Computed values

## orthorhombic Ca4AgCuN2 (No. 38), (110)-oriented surface, 4.3 Å slab
N12 results
electron work function: 3.13 eV